Simulation summary

Task: estimate the r²SCAN result for Mg<sub>4</sub>ZrN<sub>4</sub> in P-1.
Answer: nearest neighbours (Mg–N) 2.03 Å and nearest neighbours (Zr–N) 2.05 Å

Task: estimate the r²SCAN result for chalcopyrite MgSiN<sub>2</sub> in I-42d.
Answer: nearest neighbours (Si–N) 1.75 Å and nearest neighbours (Mg–N) 2.09 Å

Task: estimate the r²SCAN result for MgZn<sub>2</sub>N<sub>2</sub> in P-3m1.
Answer: nearest neighbours (Zn–N) 2.02 Å and nearest neighbours (Mg–N) 2.33 Å

Task: estimate the r²SCAN+U result for SrNi2(AsO4)2 in R-3.
Answer: nearest neighbours (As–O) 1.66 Å, nearest neighbours (Ni–O) 2.05 Å and nearest neighbours (Sr–O) 2.87 Å

Task: estimate the r²SCAN result for PtIn<sub>8</sub>O<sub>8</sub> in Fm-3m.
Answer: nearest neighbours (In–O) 2.07 Å and nearest neighbours (Pt–In) 2.62 Å

Q: What does r²SCAN give for BiInTeO<sub>6</sub> in P-31c?
A: The nearest neighbours (Te–O) is 1.94 Å, the nearest neighbours (In–O) is 2.16 Å and the nearest neighbours (Bi–O) is 2.39 Å.

Q: What does r²SCAN+rVV10 give for TlDyTe<sub>2</sub> in R-3m?
A: The nearest neighbours (Dy–Te) is 3.08 Å and the nearest neighbours (Tl–Te) is 3.43 Å.

Task: estimate the r²SCAN result for CaCo2P2 in I4/mmm.
Answer: nearest neighbours (Co–P) 2.22 Å and nearest neighbours (Ca–P) 3.00 Å

Q: What does r²SCAN give for Li<sub>5</sub>NbO<sub>5</sub> in C2/c?
A: The nearest neighbours (Nb–O) is 1.86 Å and the nearest neighbours (Li–O) is 1.90 Å.

Task: estimate the r²SCAN result for Ho<sub>2</sub>NiAs<sub>2</sub> in P6<sub>3</sub>/mmc.
Answer: nearest neighbours (Ni–As) 2.34 Å and nearest neighbours (Ho–As) 2.87 Å

Task: estimate the r²SCAN result for Ba<sub>2</sub>NdAlO<sub>5</sub> in P2<sub>1</sub>.
Answer: nearest neighbours (Al–O) 1.77 Å, nearest neighbours (Nd–O) 2.31 Å and nearest neighbours (Ba–O) 2.65 Å

Q: What does r²SCAN give for Nb2VSe4 in C2/m?
A: The nearest neighbours (V–Se) is 2.56 Å and the nearest neighbours (Nb–Se) is 2.57 Å.